{"compound": "SrSiAs2O8", "space_group": "C2/m", "system": "(100) surface, 3.9 Å film", "method": "r2SCAN+D4", "conduction band minimum below the vacuum level [eV]": 5.65}
{"compound": "GaBAs2", "space_group": "P3m1", "system": "(11-20) surface, 14.6 Å film", "method": "PBEsol+D3(BJ)", "conduction band minimum below the vacuum level [eV]": 4.18}
{"compound": "Ca2MgS3", "space_group": "Immm", "system": "(100) surface, 11.6 Å film", "method": "LDA", "conduction band minimum below the vacuum level [eV]": 3.12}
{"compound": "germanium monophosphide", "system": "substitutional As on the P site in a sheet, 1 in every 18 substituted", "method": "HSEsol", "conduction band minimum below the vacuum level [eV]": 4.13}